We ran DFT-PBEsol on substitutional Ga on the Al site in B3 AlSb (electrically neutral) and found that its diagonal element of the isotropic on-site force-constant matrix of Ga is 7.5 eV/Å². We ran DFT-r2SCAN on Ga on Zn's site in wurtzite ZnO [P63mc] (charge +1) and found that its on-site spring constant k_min of gallium in the most compliant direction is 20.7 eV/Å², its middle eigenvalue of the on-site force-constant matrix of Ga is 21.9 eV/Å² and its largest eigenvalue of the on-site force-constant matrix of Ga is 21.9 eV/Å². We ran DFT-r2SCAN on substitutional Ga on the B site in zinc-blende BN (electrically neutral) and found that its diagonal element of the isotropic on-site force-constant matrix of Ga is 38.2 eV/Å². When ZnInGaO4 [#160] (ordered approximant) is calculated with DFT-PBEsol, the on-site spring constant k_min of gallium in the most compliant direction is 16.4 eV/Å², the middle eigenvalue of the on-site force-constant matrix of Ga is 19.1 eV/Å² and the largest eigenvalue of the on-site force-constant matrix of Ga is 19.1 eV/Å². We ran DFT-PBEsol on substitutional Ga on the Si site in zinc-blende Ge0.5Si0.5 (ordered host, defect in charge state -1) and found that its diagonal element of the isotropic on-site force-constant matrix of Ga is 10.3 eV/Å². When substitutional Ga on the Si site in 3C-SiC [#216] (defect charge of -1) is calculated with DFT-HSE06, the diagonal element of the isotropic on-site force-constant matrix of Ga is 19.2 eV/Å². We ran DFT-HSE06 on Ga on a lattice site in diamond cubic Si (defect charge of -1) and found that its diagonal element of the isotropic on-site force-constant matrix of Ga is 11.4 eV/Å². We ran DFT-r2SCAN on substitutional Ga on the In site in bixbyite In2O3 (In(S6) site, q = +2) (remark: rough, as an atom is too loosely held to be harmonic) and found that its on-site spring constant k_min of gallium in the most compliant direction is 7.2 eV/Å², its middle eigenvalue of the on-site force-constant matrix of Ga is 22.5 eV/Å² and its largest eigenvalue of the on-site force-constant matrix of Ga is 24.2 eV/Å².